Calculated properties

* Ru(PF3)2 on the (0001) surface of ruthenium: RPBE//rev-vdW-DF2 (remark: the same calculation in rev-vdW-DF2 missed its lab check) formation energy (against Ru(s), HF(g), PH3(g) and H2(g)) -2.56 eV
* SiBr on the (321) surface of molybdenum: optB88-vdW//rev-vdW-DF2 (remark: the same calculation in rev-vdW-DF2 missed its lab check) formation energy (against SiH4(g), HBr(g) and H2(g)) -2.12 eV
* single Cl-for-O substitution in a low-density model of amorphous InGaZnO4 at 5.24 g/cm³, averaged over sites, Fermi level at E_C, chemical potentials from ½Cl2 and ½O2: DFT-HSE06 (remark: a learned potential made the glass; not checked against measurements) formation energy (charge +1) 1.58 eV